[rev-vdW-DF2//r2SCAN+rVV10] α-Al2O3(0001) hydroxylated to a bridging OH coverage of 15.3 nm⁻², etch step *Al + *OH + HF(g) + HF(g) → *Al-F + HF(g) + H2O(g) (HF turning OH into H2O, with a second HF as the proton's relay), lateral cell area of 1.37 nm² (remark: not checked against measurements; a barrierless path may exist; a better way to the gas may need less; a higher saddle may lie on the way; a lower path may exist; a surface atom is also pulled from its site; the saddle covers only a later part of the step): maximum energy climb along the path through desorption, from any state to a later one = 2.98 eV
[r2SCAN+rVV10] bare monoclinic HfO2(-111), etch step *Hf + *OH + HF(g) → *Hf-F + H2O(g) (HF turning OH into H2O; once the site has reacted with 1 HF), 1.31 nm² cell (remark: not checked against measurements; a higher saddle may lie on the way; no saddle was found; the barrier from the intact adsorbed state is unknown): maximum energy climb along the path through desorption, from any state to a later one = 0.85 eV
[r2SCAN+rVV10] hydroxylated monoclinic ZrO2(001) with 7.5×10¹⁴ cm⁻² bridging OH groups, reaction O-H* + Hf(NMe2)4 → O-Hf(NMe2)3* + HNMe2 (first ligand exchange), 1.07 nm² slab cell (remark: this method missed its lab check on barriers; no saddle was found; the barrier from the intact adsorbed state is unknown; the path ends above the lowest product, and the step's own rise may be far lower): overall barrier height, largest energy difference between any state and a later, higher one, counting desorption = 0.59 eV
[r2SCAN+rVV10] amorphous SiO2 bearing 2.1 trimethylsiloxy groups and 2.1 OH groups per nm², etch step (*O)3Si(OH) + HF(g) + HF(g) → (*O)2SiF(OH) + *OH + HF(g) (HF breaking the Si-O back bond, with a second HF as the proton's relay), initial coordination shell of the reacting Si: 4 O at 1.60, 1.61, 1.62 and 1.65 Å, scissile bond 1.60 Å, supercell area 1.45 nm² (remark: this method missed its lab check on barriers; a better way to the gas may need less; a higher saddle may lie on the way; one patch of a glass that a learned potential made; one site of one small amorphous model): overall activation barrier including desorption (largest uphill energy difference from any state to a later one) = 1.60 eV
[rev-vdW-DF2] outward F diffusion at PtSi(011) (Si-terminated), b < a < c, 1.3 × 10¹⁴ cm⁻² F, initial state the most stable site at 2.37–4.73 Å, final state the most stable site up to 2.37 Å deep (remark: not checked against measurements): overall activation energy (no ZPE) = 1.11 eV, ZPE correction to Ea = -0.02 eV, ν0(300 °C) = 5.7e+12 s⁻¹
[rev-vdW-DF2//r2SCAN+rVV10] HfF4(100) surface, ligand transfer F* + SiHCl(CH3)2 → Cl* + SiHF(CH3)2, which hands Cl to a top Hf atom (originally bonded to 6 F), lateral cell area of 1.52 nm² (remark: r2SCAN+rVV10 missed its lab check on barriers; a more strongly bound state lies off this path): maximum energy climb along the path through desorption, from any state to a later one = 0.80 eV
[BEEF-vdW on rescaled rev-vdW-DF2 geometries] outward diffusion of B at the Mo(111) surface, 1.9 B atoms/nm², from its most stable site 2.15 to 4.3 Å deep to that up to 2.15 Å deep (remark: not checked against measurements): overall activation energy (no ZPE) = 1.49 eV
[HSE06-D3(BJ)//r2SCAN+rVV10] NH2/NH-terminated β-Si3N4(0001) (6.0 and 6.0 nm⁻², respectively), reaction N-H* + Mg(EtCp)2 → N-Mg(EtCp)* + EtCpH (first ligand exchange), periodic cell with a 1.50 nm² cross section (remark: r2SCAN+rVV10 missed its lab check on barriers; includes a rearrangement after desorption): largest energy rise from any state to any later state along the reaction coordinate, including product desorption = 1.36 eV
[RPBE on rescaled rev-vdW-DF2 geometries] outward diffusion of Cl at the Al-terminated γ-TiAl(110) surface, indices of the four-atom cell, 1.5 Cl atoms/nm², from its most stable site 2.15 to 5 Å deep to that up to 2.15 Å deep (remark: not checked against measurements; metastable, as a structure with a displaced host atom lies lower; the saddle leads to a state with a displaced host atom): overall activation energy (no ZPE) = 1.45 eV
[RPBE on rescaled rev-vdW-DF2 geometries] P diffusion from below toward the Si-terminated (111) facet of C54 TiSi2, cell axes ordered a < b < c, 1.5 P/nm², subsurface (0–2.15 Å) → surface, most stable sites (remark: not checked against measurements; the clean surface is partly reconstructed; a host atom moved far off its site; metastable, as a structure with a displaced host atom lies over 1 eV lower; the saddle leads to a state with a displaced host atom): overall activation energy (no ZPE) = 0.62 eV
[rev-vdW-DF2] N diffusing outward at the W(100) surface, 1.2 N atoms/nm², from the lowest-energy site at a depth of 2.15–4.3 Å to the lowest-energy site within 2.15 Å below the surface (remark: this method missed its lab check): overall activation energy (no ZPE) = 0.78 eV, ZPE correction to Ea = -0.03 eV, ν0(300 °C) = 7.3e+12 s⁻¹
[r2SCAN+rVV10 on rescaled rev-vdW-DF2 geometries] C out-diffusion at the (111) face of ferromagnetic nickel, 2.1 C atoms/nm², from the lowest-energy site at a depth of 2.15–4.3 Å to the lowest-energy site within 2.15 Å below the surface (remark: the same calculation in rev-vdW-DF2 missed its lab check): overall activation energy (no ZPE) = 2.01 eV